Calculations on Pb replacing Ga in Mn2Fe4Ga2C in P4/mmm (12.5% Pb doping) with r2SCAN yield a lattice constant a of 4.024 Å, a lattice constant c of 6.874 Å, a mean distance from the doped site to its 12 nearest neighbours of 2.795 Å and a change in volume per atom of 2.583 %.
With PBEsol, we obtain for ordered CdS0.25Te0.75 in P-43m a formation energy of -0.41 eV/atom.